Calculated properties

Sr₂PaO₄ [Pbam, #55]
functional: HSE06
calculated band gap: 1.20 eV

pyrochlore lanthanum stannate
functional: r2SCAN
density: 6.74 g/cm³
energy above competing phases: -120 meV/atom
cohesive energy: 5.90 eV/atom

Li5Ni3Sn2O10 [P1]
functional: r²SCAN+U
net moment: 0.00 μB per atom

Nb₂SiTe₄ [P1̄, #2]
functional: r²SCAN+D4
net moment: 0.00 μB per atom

Sr₁₇MgCu₁₈P₁₈ (112̄1) surface [P3̄m1, #164]
functional: r2SCAN
surface energy: 0.96 J/m²

Fe₅Pt₄ [I4/mmm, #139]
functional: r2SCAN
volume: 13.8 Å³ per atom

NiAs-type zirconium monotelluride
functional: r²SCAN+D4
energy of formation: -0.98 eV per atom

GaSe2 [P-1]
functional: DD-r²SCANH with spin-orbit coupling
calculated band gap: 1.60 eV

orthorhombic barium digermanide (001) surface
functional: r2SCAN
surface energy: 0.45 J/m²

Mn3Zn5 [Cmmm]
functional: r²SCAN+rVV10
volume: 13.9 Å³ per atom

MnNi₄Zn₃ (011̄8) surface [R3̄m, #166]
functional: PET-MAD, on structures that it relaxed and DFT didn't
remark: on (01−18), with the saddle 0.95 eV below the gas
barrier to splitting gaseous H2S by a learned potential, which relaxed the structures: 0.00 eV

K2TlGdI6 [C2]
functional: PBEsol, at the ground state's structure
estimated depth of Ce³⁺'s 5d level below the conduction band: 1.11 eV

tenorite (cupric oxide)
functional: r²SCAN+U
largest atomic moment: 0.64 μB
magnetisation: 0.00 T
experiment: ordered moment 0.6 μB (monoclinic, for Cu)

Ti₃Cu₄Ga₄ [Immm, #71]
functional: r2SCAN
volume: 14.2 Å³ per atom

VSi₂₃O₄₈ [P1, #1]
functional: HSE06
calculated least direct gap: 3.10 eV

ZrPdGa₂ (112) surface [Cmcm, #63]
functional: r2SCAN
surface energy: 1.53 J/m²

ZrS2 [P-3m1], temperature: 300, carriers: electrons, doping: 19
functional: strained cells' stresses (r²SCAN+rVV10)
longitudinal modulus, as AMSET was given it: 72 GPa

CuTaO₃ [R3̄, #148]
functional: r²SCAN+U
density: 8.27 g/cm³
energy above competing phases: 102 meV/atom

Sc3CdN [Pm-3m]
functional: r2SCAN
volume: 17.7 Å³ per atom

InTa7O19 [P-6c2], interstitial S
functional: r²SCAN, against HSE06's band edges
defect's acceptor level, above the valence-band top: 3.25 eV

zinc-blende CdS [F-43m], interstitial Na
functional: r2SCAN
binding energy of one added Na atom: -0.20 eV
voltage for one added Na atom: -0.20 V
volume that one added Na atom takes up: 23.6 Å³
change of the cell's net moment with one Na atom added: 0.00 μB

Ba₈CaNi₇F₃₂ [P1, #1]
functional: r²SCAN+U
calculated band gap with spin-orbit coupling: 5.01 eV

Ca2BiVO6 [Cmc21], N on O's site
functional: r²SCAN, against HSE06's band edges
defect's deepest level, from the nearer band edge: 1.35 eV
dopant acceptor level above the valence-band top: 1.35 eV

Th2Zn17-type Y₂Fe₁₇
functional: r2SCAN
volume: 13.7 Å³ per atom

RbK2SmV2O8 [P-3m1], (01-12) surface
functional: r2SCAN
surface energy: 0.52 J/m²

ZnMn₂Te₄ [Fd3̄m, #227]
functional: r2SCAN
density: 5.94 g/cm³
energy above competing phases: 45 meV/atom
cohesive energy: 2.89 eV/atom
states at Fermi level: 0.38 per eV per atom

eta-Ta2N3 [Pnma], (101) surface
functional: PBEsol
work function: 5.19 eV

NaCo3O6 [C2]
functional: r²SCAN+U
calculated least direct gap: 1.77 eV

CaMgPb [Pnma], (013) surface
functional: r²SCAN+rVV10
surface energy: 0.84 J/m²

Ag₄TeSe₅ (001) surface [I4/m, #87]
functional: the study of adsorption in HSE06 (starting from r²SCAN+rVV10's structures)
adsorption energy of CO by HSE06: -0.09 eV

Sc₂AsS [R3̄m, #166], N interstitial (Nᵢ)
functional: r2SCAN
binding energy of one added N atom: -0.08 eV
volume that one added N atom takes up: 16.6 Å³
change of the cell's net moment with one N atom added: 0.00 μB

Y₃SnTe₂ [C2/c, #15]
functional: HSE06
calculated band gap: 0.00 eV